First-principles data

- ZrGeTe4 (Cmc2_1): PBE calculated minimum vertical band gap 0.512 eV
- In4Ga4As7P (Pm): revTPSS calculated E_gap 0.15 eV